Simulation summary

HSE06 with spin–orbit coupling run on ZnTe0.3125Se0.6875/Ga0.5In0.5P on In0.625Ga0.375P(110) finished: valence band discontinuity ΔE_v (positive if higher in the first layer) = 0.0190 eV, theoretical band gap E_g of the first layer = 1.88 eV, theoretical band gap E_g of the second layer = 1.78 eV
a dielectric-dependent hybrid with spin–orbit coupling run on calcium zirconate/Sr0.5Ca0.5Hf0.25Ti0.75O3 on CaZrO3(001) finished: valence band discontinuity ΔE_v (positive if higher in the first layer) = -0.426 eV, theoretical band gap E_g of the first layer = 6.16 eV, theoretical band gap E_g of the second layer = 3.84 eV
a dielectric-dependent hybrid with spin–orbit coupling run on β-Al1.5Ga0.5O3/β-AlGaO3 on β-AlGaO3(010) (remark: this method failed a lab check: barrier for holes) finished: valence band discontinuity ΔE_v (positive if higher in the first layer) = -0.115 eV
HSE06 with spin–orbit coupling run on gallium arsenide/Cd0.5625Zn0.4375S on GaAs(110) finished: valence band discontinuity ΔE_v (positive if higher in the first layer) = 1.52 eV, theoretical band gap E_g of the first layer = 1.30 eV, theoretical band gap E_g of the second layer = 2.50 eV